DFT results

DD-RSH-CAM run on 3C-silicon carbide (No. 216), point defect Na_Si finished: zero phonon line (hole capture at charge -1) = 1.84 eV, relaxation energy (hole capture at charge -1) = 0.35 eV, mean phonon energy (hole capture at charge -1) = 76 meV, lower bound on the Huang Rhys factor (hole capture at charge -1) = 4.6, classical barrier to nonradiative capture (hole capture at charge -1) = 1.58 eV, emission peak if radiative (hole capture at charge -1) = 1.49 eV